First-principles data

The reaction SiH3CH3(g) → SiH3* + CH3* (dissociative adsorption) at neighbouring atoms of two dimers in one row (bare Si and bare Si) on otherwise H-covered Si(001)-2×1 (2.36 nm² cell) was studied in HSE06-D3(BJ)//r2SCAN+rVV10 (remark: not checked against measurements), where its E_ads before reaction (negative = bound) equals -0.44 eV and its reaction energy relative to the separated reactants equals -2.67 eV.